Calculated properties

We ran HSE06 on an O vacancy close to the interface between SiO₂ and 4H-SiC(1-100) (1.3 Å into the amorphous SiO2 from interface 1, at a site bonded to 2 Si) (remark: one site in one model; this method missed its lab check) and found that its 29Si isotropic hyperfine interaction at the main spin-bearing atom, charge state +1 is -1147.4 MHz.

We ran HSE06 on a Si vacancy near the Si₃N₄/Si(001) interface (1.2 Å into the Si from interface 1, at a site bonded to 2 N + 2 Si) (remark: one site in one model; the defect moves or rebonds away from this site; its rebonding leaves an atom further out short of a bond; this method missed its lab check) and found that its 29Si isotropic hyperfine interaction at the main spin-bearing atom, charge state -1 is -376.1 MHz.

We ran HSE06 on near-interface H interstitial in SiO₂/Si(111) (3.4 Å into the amorphous SiO2 from interface 1, bonded to 1 O at charge +1, bonded to 1 Si at charge -1) (remark: one site in one model; its rebonding leaves an atom further out short of a bond; the H stays a proton, with its electrons on the stack's own atoms; this method missed its lab check) and found that its 29Si isotropic hyperfine interaction at the main spin-bearing atom, charge state 0 is -236.0 MHz.

When an O vacancy near the interface of HfO2/SiO2 on Si(001) (model 2) (1.1 Å into the amorphous HfO2 from interface 3, the second interface of SiO2 with HfO2, at a site bonded to 2 Hf + 1 Si) is calculated with HSE06 (remark: one site in one model; this method missed its lab check), the 29Si isotropic hyperfine interaction at the main spin-bearing atom, charge state +1 is -623.9 MHz.